DFT results

With rev-vdW-DF2, we obtain for the reaction Rh(acac)(CO)2* → Rh(CO)2* + acac* on Rh(111) precovered with 10.2 Si per nm² (1.57 nm² cell, acac: acetylacetonate) a rhodium-oxygen distance in the activated complex (bond being broken) of 2.76 angstrom, a ν‡ (magnitude of the imaginary frequency, fixed slab) of 78 cm-1, a net atomic Bader charges summed over the adsorbate in the transition state of -1.25 e and a ZPE correction to the forward barrier of -0.02 eV.